Computed values

The complex formed by substitutional beryllium on the gallium site and substitutional lithium on the gallium site in monoclinic Ga2O3 (charge 0, spin 1/2, on the Ga site with 4 O at a mean 1.84 Å and the Ga site with 4 O at a mean 1.84 Å, about C1 symmetry, nucleus: Li with 4 O at 1.85 to 2.10 Å, part of the defect, 1.93 Å from the atom with the most spin) was studied in HSE06, where its smallest-magnitude principal component of the ⁷Li HFC tensor equals 1.99 MHz, its ⁷Li principal hyperfine coupling constant of intermediate magnitude equals -4.79 MHz and its largest-magnitude principal value of the ⁷Li hyperfine tensor equals -5.76 MHz.